We ran r2SCAN+rVV10 on the reaction MoO2(acac)2 → C10H13MoO6* + H* (by C-H scission; MoO2(acac)2 = bis(acetylacetonato)dioxomolybdenum) at a full inhibitor layer of butanethiol (bound by BuSH → C4H9S* + ½ H2; 5.9 per nm²), less one molecule per cell, on pristine Mo(110) (1.54 nm² cell) (remark: an unconfirmed saddle) and found that its Bader partial charge on the reacting Mo atom in the transition-state structure is 0.20 e, its Bader partial charge on the reacting C atom in the transition-state structure is -0.15 e and its Bader partial charge on the reacting H atom in the transition-state structure is -0.20 e.